Calculated properties

## bare, unpassivated (1̄11) surface of the monoclinic polymorph of HfO₂, Cl atom (bonded to Ti) of intact adsorbed TiCl4, at a coverage of 0.76/nm²
HSE06 ΔSCF on r2SCAN+rVV10 geometries results
remark: not checked against measurements
Cl 2p3/2 core-electron binding energy shift (ΔCEBE) relative to Cl bound to Ti in an isolated TiCl₄ molecule: -1.65 eV

## bare Ru(0001) surface, Cl atom (bonded to Mo, and to 2 Ru of the surface; one of 2 alike) of intact adsorbed MoO2Cl2, at a coverage of 0.99/nm²
PBEsol ΔSCF on r2SCAN+rVV10 geometries results
remark: not checked against measurements; partly dissociated, with a bond stretched by over 18%; at best metastable, as a reacted form is lower
Cl 2p3/2 binding energy shift relative to Cl bonded to Mo in gas-phase MoO₂Cl₂ (work function of the adsorbate-free surface added): -2.56 eV

## (0001) face of low quartz (α-SiO₂), terminated by geminal silanols at 9.7 per nm², Cl atom (bonded to B; one of 3 alike) of intact adsorbed BCl3, at a coverage of 0.70/nm²
HSE06 ΔSCF on r2SCAN+rVV10 geometries results
remark: not checked against measurements
Cl 2p3/2 core-electron binding energy shift (ΔCEBE) relative to Cl bound to B in an isolated BCl₃ molecule: -2.03 eV

## bare Ir(111) surface, Cl atom (bonded to 3 Ir of the surface) of reacted GeCl4 (split into Cl3Ge (on Ir) and Cl (on Ir)), at a coverage of 0.98/nm²
PBEsol ΔSCF on r2SCAN+rVV10 geometries results
remark: not checked against measurements; other products may be lower
Cl 2p3/2 binding energy shift relative to Cl bonded to Ge in gas-phase GeCl₄ (work function of the adsorbate-free surface added): -1.97 eV

## Si(111), with one H on each top Si atom, Cl atom (in Cl3Hf; bonded to Hf; one of 3 alike) of the adsorbed product of the step Si-H* + HfCl4 → Si-HfCl3* + HCl, coverage 0.87 per nm²
PBEsol ΔSCF on r2SCAN+rVV10 geometries results
remark: not checked against measurements; the product may have lower forms
Cl 2p3/2 core-electron binding energy shift (ΔCEBE) relative to Cl bound to Hf in an isolated HfCl₄ molecule: -1.62 eV

## clean InP(110) surface, Cl atom (bonded to Hf, and to In of the surface; one of 2 alike) of intact adsorbed HfCl4, at a coverage of 0.68/nm²
HSE06 ΔSCF on r2SCAN+rVV10 geometries results
remark: not checked against measurements
Cl 2p3/2 core-electron binding energy shift (ΔCEBE) relative to Cl bound to Hf in an isolated HfCl₄ molecule: -2.31 eV

## clean Si-Co-Si trilayer-terminated CoSi₂(111), Cl atom (bonded to Si and Co of the surface) of adsorbed atomic Cl, at a coverage of 0.91/nm²
PBEsol ΔSCF on r2SCAN+rVV10 geometries results
remark: not checked against measurements
Cl 2p3/2 binding energy shift relative to Cl bonded to H in gas-phase HCl (work function of the adsorbate-free surface added): -3.32 eV

## bare W(110) surface, Cl atom (in Cl3W; bonded to W, and to W of the surface) of reacted WCl5 (split into Cl3W (on W) and 2 × Cl (on W)), at a coverage of 0.88/nm²
r2SCAN ΔSCF on r2SCAN+rVV10 geometries results
remark: not checked against measurements; other products may be lower
Cl 2p3/2 binding energy shift relative to Cl bonded to H in gas-phase HCl (work function of the adsorbate-free surface added): -3.43 eV
Cl 2p3/2 BE shift, initial-state part (adsorbate-free surface WF added, reference: Cl bonded to H in gas-phase HCl): 0.88 eV
final-state component ΔE_final of the Cl 2p3/2 shift from Cl bonded to H in HCl gas, after addition of the work function of the surface without adsorbate: -4.31 eV

## amorphous Al₂O₃ with a surface OH density of 7.2 nm⁻², Cl atom (in C2H6ClSi; bonded to Si) of reacted SiMe2Cl2 (split into C2H6ClSi (on O) and Cl (with no bond to the surface)), at a coverage of 0.90/nm²
HSE06 ΔSCF on r2SCAN+rVV10 geometries results
remark: not checked against measurements; one small patch, and a learned potential made the glass; the surface is metastable, as it has a lower form; other products may be lower
core-level Cl 2p3/2 binding-energy shift (relative to Cl bonded to Si in gaseous SiMe2Cl2): -0.87 eV

## bare, unpassivated (1̄11) surface of the monoclinic polymorph of ZrO₂, Cl atom (bonded to 2 Zr of the surface; one of 2 alike) of the adsorbed product of the step HfCl3* → HfCl2* + Cl* (earlier: HfCl4 dissociates at its bond to Cl), at a coverage of 0.75/nm²
r2SCAN ΔSCF on r2SCAN+rVV10 geometries results
remark: not checked against measurements; the product may have lower forms
Cl 2p3/2 core-electron binding energy shift (ΔCEBE) relative to Cl bound to Hf in an isolated HfCl₄ molecule: -2.96 eV
initial-state component of the Cl 2p3/2 binding energy shift with respect to Cl bound to Hf in gaseous HfCl₄: -1.52 eV
core-hole screening part of the Cl 2p3/2 CLS relative to Cl bonded to Hf in an isolated HfCl₄ molecule: -1.44 eV

## amorphous InGaZnO₄ with a surface OH density of 6.9 nm⁻², Cl atom (in Cl4Si2; bonded to Si; one of 4 alike) of the adsorbed product of the step O-H* + O-Si(SiCl3)Cl2* → (O)2Si(SiCl3)Cl* + HCl (earlier: Si2Cl6 binds at O-H and loses Cl as HCl; SiCl3 = trichlorosilyl), at a coverage of 0.86/nm²
HSE06 ΔSCF on r2SCAN+rVV10 geometries results
remark: not checked against measurements; one small patch, and a learned potential made the glass; the surface is metastable, as it has a lower form; the product may have lower forms
Cl 2p3/2 core-electron binding energy shift (ΔCEBE) relative to Cl bound to Si in an isolated Si₂Cl₆ molecule: -1.19 eV

## bare RuAl(110), Cl atom (in ClSi; bonded to Si) of reacted SiCl2 (split into ClSi (on Al and Ru) and Cl (on Al and Ru)), coverage 1.00 per nm²
PBEsol ΔSCF on r2SCAN+rVV10 geometries results
remark: not checked against measurements; other products may be lower
Cl 2p3/2 binding energy shift relative to Cl bonded to Si in gas-phase SiCl₂ (work function of the adsorbate-free surface added): -2.35 eV

## (0001)-oriented AlN with three-quarters of a monolayer of fluorine atoms, referenced to the topmost aluminum layer, Cl atom (in AlCl2; bonded to Al, and to Al of the surface) of reacted AlCl3 (split into AlCl2 (on Al and F) and Cl (on Al)), at a coverage of 1.00/nm²
HSE06 ΔSCF on r2SCAN+rVV10 geometries results
remark: not checked against measurements; the slab has an unscreened polarization field; other products may be lower
Cl 2p3/2 core-electron binding energy shift (ΔCEBE) relative to Cl bound to Al in an isolated AlCl₃ molecule: -0.06 eV

## bare NiSi(010), in the setting Pnma, whose b is the shortest axis, Cl atom (in Cl3OW; bonded to W, and to Ni of the surface; one of 2 alike) of reacted WOCl4 (split into Cl3OW (on Ni and Si) and Cl (on Si)), coverage 0.89 per nm²
r2SCAN ΔSCF on r2SCAN+rVV10 geometries results
remark: not checked against measurements; the thin slab distorts; the surface is metastable, as it has a lower form; other products may be lower
Cl 2p3/2 binding energy shift relative to Cl bonded to W in gas-phase WOCl₄ (work function of the adsorbate-free surface added): -2.95 eV
Cl 2p3/2 BE shift, initial-state part (adsorbate-free surface WF added, reference: Cl bonded to W in gas-phase WOCl₄): -0.57 eV
final-state component ΔE_final of the Cl 2p3/2 shift from Cl bonded to W in WOCl₄ gas, after addition of the work function of the surface without adsorbate: -2.38 eV

## bare Mo(110) surface, Cl atom (bonded to Si, and to Mo of the surface; one of 2 alike) of intact adsorbed Si(nPr)Cl3, at a coverage of 0.89/nm²
r2SCAN ΔSCF on r2SCAN+rVV10 geometries results
remark: not checked against measurements; at best metastable, as a reacted form is lower
core-level Cl 2p3/2 binding-energy shift (relative to Cl bonded to Si in gaseous Si(nPr)Cl3, after adding the adsorbate-free surface's work function): -0.85 eV
initial-state part of the Cl 2p3/2 shift (relative to Cl bonded to Si in gaseous Si(nPr)Cl3, after adding the adsorbate-free surface's work function): 1.68 eV
final-state (screening) part of the Cl 2p3/2 shift (relative to Cl bonded to Si in gaseous Si(nPr)Cl3, after adding the adsorbate-free surface's work function): -2.53 eV

## bare Al(111), Cl atom (bonded to Al of the surface) of reacted SiH2Cl2 (split into ClH2Si (on Al) and Cl (on Al)), coverage 0.91 per nm²
RPBE ΔSCF on r2SCAN+rVV10 geometries results
remark: not checked against measurements; other products may be lower
Cl 2p3/2 binding energy shift relative to Cl bonded to Si in gas-phase SiH₂Cl₂ (work function of the adsorbate-free surface added): -4.13 eV

## bare Cu(111), Cl atom (in Cl5Si2; bonded to Si, and to Cu of the surface) of reacted Si2Cl6 (split into Cl5Si2 (on Cu) and Cl (on Cu)), coverage 1.14 per nm²
PBEsol ΔSCF on r2SCAN+rVV10 geometries results
remark: not checked against measurements; other products may be lower
Cl 2p3/2 binding energy shift relative to Cl bonded to Si in gas-phase Si₂Cl₆ (work function of the adsorbate-free surface added): -1.91 eV

## bare Rh(111) surface, Cl atom (bonded to Nb) of intact adsorbed NbCl5, at a coverage of 1.01/nm²
RPBE ΔSCF on r2SCAN+rVV10 geometries results
remark: not checked against measurements; at best metastable, as a reacted form is lower; a charge-transfer final state, so the main line may lie higher
core-level shift (CLS) of Cl 2p3/2, after addition of the surface's pre-adsorption work function, with respect to Cl bonded to Nb and 2.27 Å from its heavy neighbour in the free NbCl₅ molecule: -3.46 eV

## clean TiN(100) surface, Cl atom (in Cl3Si; bonded to Si, and to Ti of the surface; one of 2 alike) of reacted SiCl4 (split into Cl3Si (on Ti) and Cl (on Ti)), at a coverage of 0.86/nm²
r2SCAN ΔSCF on r2SCAN+rVV10 geometries results
remark: not checked against measurements; other products may be lower
Cl 2p3/2 binding energy shift relative to Cl bonded to Si in gas-phase SiCl₄ (work function of the adsorbate-free surface added): -4.19 eV
Cl 2p3/2 BE shift, initial-state part (adsorbate-free surface WF added, reference: Cl bonded to Si in gas-phase SiCl₄): -1.77 eV
final-state component ΔE_final of the Cl 2p3/2 shift from Cl bonded to Si in SiCl₄ gas, after addition of the work function of the surface without adsorbate: -2.42 eV

## clean NiAl(110) surface, Cl atom (bonded to Al and 2 Ni of the surface) of reacted MoOCl4 (split into Cl3MoO (on Al and Ni) and Cl (on Al and Ni)), at a coverage of 1.08/nm²
RPBE ΔSCF on r2SCAN+rVV10 geometries results
remark: not checked against measurements; other products may be lower
Cl 2p3/2 binding energy shift relative to Cl bonded to Mo in gas-phase MoOCl₄ (work function of the adsorbate-free surface added): -2.12 eV

## clean c-TaN(100) with a distorted structure, Cl atom (bonded to Mo, and to Ta of the surface; one of 2 alike) of intact adsorbed MoO2Cl2, at a coverage of 0.65/nm²
RPBE ΔSCF on r2SCAN+rVV10 geometries results
remark: not checked against measurements; the thin slab distorts; the surface is metastable, as it has a lower form; the slab is probably too thin, so it may be 0.4 eV off
Cl 2p3/2 binding energy shift relative to Cl bonded to Mo in gas-phase MoO₂Cl₂ (work function of the adsorbate-free surface added): -4.02 eV